Simulation summary

## orthorhombic BrF5 (Cmc21)
HISS results
calculated band gap Eg: 6.06 eV

## AgAl (Cmcm)
HSE06 results
calculated band gap Eg: 0.00 eV

## tetragonal zircon BiVO4 (I41/amd)
DD-PBE0 results
calculated band gap Eg: 3.97 eV

## orthorhombic Au3PSe4 (Pmn21)
evGW0@r2SCAN results
calculated band gap Eg: 0.87 eV

## trigonal In2Ga2As3Sb (P3m1), at 2 GPa
BLYP results
calculated band gap Eg: 0.00 eV

## MoTi4C5 (I4/m)
HSE12s results
calculated band gap Eg: 0.00 eV

## RbSbO2 (C2/c)
DD-PBE0+SOC results
calculated band gap Eg: 4.24 eV

## tetragonal BaZnSi3 (I-4m2), at the lattice parameters of BaZnAl3
HSE06 results
calculated band gap Eg: 0.00 eV

## B3 ZnO
HSE06@PBE results
calculated band gap Eg: 2.45 eV
observed: band gap 3.27 eV (zinc blende)

## trigonal MgCd2Zn3O6 (P3m1)
B3LYP results
calculated band gap Eg: 1.78 eV

## wurtzite BP, under uniaxial strain of +1% in the [11-20] direction
r2SCANh results
calculated band gap Eg: 1.71 eV
observed: unstrained BP (sphalerite): band gap 2.1 eV (298 K, approximate)

## rhombohedral Sr4MgSe5 (R-3m)
rVV10 results
calculated band gap Eg: 2.06 eV